{"compound": "gas-phase reaction B(CH3)3 + N2H4 → B(CH3)2(NHNH2) + CH4", "method": "PW6B95-D3(BJ)//ωB97X-D3(BJ)", "ΔH_rxn at 298 K [kJ mol⁻¹]": -141.3}
{"compound": "NiAl", "space_group": "Pm-3m", "system": "Ru-O pair (Ru on Ni's site and O off-centre on a vacant Ni site), CsCl type structure, 108-site supercell, 4.34 Å apart, on lattice sites 4.96 Å apart, sharing 1 host neighbour, O beside 4 Al and 1 Ni", "method": "PBEsol on rescaled r2SCAN geometries", "remark": "not checked against measurements; may include binding to the vacancy beside O", "binding energy of the complex (positive if association is favoured) [eV]": 0.045}
{"compound": "the reaction Cu(hfac)(vtms)* → Cu(CF3C(O)CC(CF3)O)(vtms)* + H* on Al-terminated θ-CuAl2(001) precovered with 5.5 C2H5 per nm²", "system": "1.83 nm² cell, hfac: hexafluoroacetylacetonate, vtms: vinyltrimethylsilane, SiC5H12", "method": "r2SCAN+rVV10//rev-vdW-DF2", "remark": "the same calculation in rev-vdW-DF2 missed its lab check on clean surfaces' barriers; the surface itself rearranges; it may split as it lands; the layer rearranges into a higher form than its reference, and a lower one may exist", "forward activation barrier from the adsorbed reactant [eV]": 2.77}
{"compound": "amorphous indium gallium oxide with an atomic In:Ga ratio of 1:5", "system": "O atom (bonded to 1 In and 2 Ga at 1.86 to 2.15 Å), defect-free, quenched sample 7", "method": "DFT-r2SCAN", "remark": "such values missed their lab check; a learned potential made the glass", "¹⁷O quadrupolar coupling constant C_Q [MHz]": 6.19, "η_Q": 0.36}
{"compound": "amorphous Al2O3 with 7.2 OH groups/nm²", "system": "surface O atom (bonded to H and 2 Al, and to Zr of the adsorbate; donating an H bond to O; 1.2 Å below the adsorbate-free surface's top heavy atom) beside intact adsorbed Zr(NEtMe)4, coverage 0.45 per nm²", "method": "r2SCAN on r2SCAN+rVV10 geometries", "remark": "one small patch, and a learned potential made the glass; the surface is metastable, as it has a lower form; at best metastable, as a reacted form is lower; a bond of the surface opens", "ground-state Bader charge of O [e]": -1.52, "Bader atomic charge q(O) in the core-hole final state, hole charge counted [e]": -0.98}
{"compound": "Ir(100): cyclo[CH2CH2CH2CH2CH2CH2CH2CH2]* → cyclo[CH2CH2CH2CH2CH2CH2CH2CH]* + H*", "method": "RPBE//rev-vdW-DF2", "remark": "not checked against measurements", "energy of reaction with all species adsorbed separately [eV]": -0.25}
{"compound": "3C-SiC", "system": "Si-site Re, charge +1, 2 unpaired electrons, no free-carrier scattering, 1e20 defects/cm³", "method": "r2SCAN + T-matrix and Boltzmann transport", "remark": "this method missed its lab check on dopants that give free carriers; leaves out scattering by the defect's spin or reorientation", "average defect scattering rate of 2 THz phonons from mass contrast alone [ns⁻¹]": 3.3, "average defect scattering rate of 3 THz phonons from mass contrast alone [ns⁻¹]": 41, "average defect scattering rate of 4 THz phonons from mass contrast alone [ns⁻¹]": 650, "average defect scattering rate of 6 THz phonons from mass contrast alone [ns⁻¹]": 140, "average defect scattering rate of 8 THz phonons from mass contrast alone [ns⁻¹]": 65, "average defect scattering rate of 12 THz phonons from mass contrast alone [ns⁻¹]": 63}
{"compound": "NiSi", "space_group": "Pnma", "system": "freestanding nanowire (growth direction [001], diameter 1.51 nm), 84 atoms per repeat, as Ni42Si42", "method": "DFT-r2SCAN", "remark": "not checked against measurements; partly reconstructed from the ideal cut", "formation energy per atom relative to the parent bulk crystal at 0 K [eV atom⁻¹]": 0.399, "excess energy normalized by the nominal surface area at 0 K [J/m^2]": 2.03}
{"compound": "Fe", "space_group": "Im-3m", "system": "in shear on (112) along [11-1], other stresses relaxed", "method": "DFT-PBEsol", "elastic strain energy per atom at a shear strain of 21% [meV atom⁻¹]": 119.8}
{"compound": "InGaZnO4", "space_group": "P2/m", "system": "Zn-Hf pair (Zn_Ga–Hf_In), Ga and Zn ordered in rows, charge +1, spin 1/2, on the In site with 6 O at a mean 2.19 Å, about Cs symmetry, nucleus: O with 1 Ga at 1.94 Å and 2 Zn at 2.05 Å, with the most spin", "method": "DFT-HSE06", "isotropic ¹⁷O HFCC [MHz]": -55.3, "A_dip(¹⁷O) (A∥ = A_iso + 2A_dip) [MHz]": -125, "¹⁷O quadrupolar coupling constant C_Q [MHz]": -12.7, "quadrupolar asymmetry parameter η_Q": 0.19, "Voronoi atomic spin population ρ [electrons]": 0.823, "s-projected spin magnetization within the atom's PAW sphere [electrons]": 0.013}
{"compound": "α-AlF3(01-12) with a single AlF3 ad-unit", "system": "reaction Al(DME)* + 3 F* → AlF3(DME)(g) (DME = 1,2-dimethoxyethane) at the added Al atom (originally bonded to 5 F), 1.92 nm² cell", "method": "ωB97M-V//r2SCAN+rVV10", "remark": "not checked against measurements; a state may be metastable", "E_des of the etch product [eV]": 3.75}
{"compound": "hydroxylated bixbyite Y2O3(111), with 3.1 bridging OH per nm²", "system": "etch step *Y + *OH + HF(g) + H2O(g) → *Y-F + H2O(g) + H2O(g) (HF turning OH into H2O, with H2O as the proton's relay), 1.94 nm² cell", "method": "transition-state theory on HSE06-D3(BJ)//r2SCAN+rVV10", "remark": "not checked against measurements; a lower path may exist; the products lie above the transition state", "log10 of the unimolecular rate constant in s⁻¹ at 25 °C, adsorbed state to transition state": 4.5, "log10 of the unimolecular rate constant in s⁻¹ at 250 °C, adsorbed state to transition state": 8.0, "log10 of the unimolecular rate constant in s⁻¹ at 600 °C, adsorbed state to transition state": 9.9}
{"compound": "β-Ga2O3", "system": "vacancy-Mg pair (Va_Ga–Mg_Ga), on the Ga site with 4 O neighbours at a mean 1.84 Å and the Ga site with 6 O neighbours at a mean 2.00 Å, net spin 1 μB at charge +1 and 2 μB at charge 0, in a metastable form at charge +1 and 0", "method": "DFT-r2SCAN", "remark": "the same atoms are lower as another defect; may be a broken-symmetry spin state; one charge is never the lowest (negative U); the pair isn't bound at some charges; the carrier changes its orbital on the way; from an extrapolated curve; such barriers missed their lab check, and real ones can be far lower", "E_b (Marcus), electron capture, q = +1 [eV]": 1.15}
{"compound": "bond-breaking step CH3CH2OH* → CH3CHOH* + hydrogen adatom on molybdenum (110) with a preadsorbed C6H6 density of 1.7 nm⁻²", "system": "1.75 nm² cell", "method": "optB88-vdW//rev-vdW-DF2", "remark": "the same calculation in rev-vdW-DF2 missed its lab check on clean surfaces' barriers; any barrier to entering the layer is left out", "energy of the activated complex relative to the reactant in the gas phase [eV]": -0.12}
{"compound": "Si2N2O", "space_group": "Cmc2_1", "system": "B-Al pair (B_Si–Al_Si), charge -1, spin 1/2, about C1 symmetry, nucleus: B with 1 O at 1.46 Å and 3 N at 1.57 to 1.62 Å, part of the defect, 1.62 Å from the atom with the most spin", "method": "DFT-HSE06", "¹¹B quadrupolar coupling constant C_Q [MHz]": 0.55, "quadrupolar asymmetry parameter η_Q": 0.72, "Voronoi atomic spin population ρ [electrons]": -0.011, "s-projected spin magnetization within the atom's PAW sphere [electrons]": -0.004, "integrated p spin density inside the atomic PAW sphere [electrons]": -0.013}
{"compound": "dissociation of adsorbed SiI2OCH3 into adsorbed CH3O and SiI2 on Si-terminated ZrSi2(021) (lattice parameters c < a < b)", "method": "rev-vdW-DF2", "remark": "not checked against measurements", "energy of reaction with all species adsorbed separately [eV]": -0.38}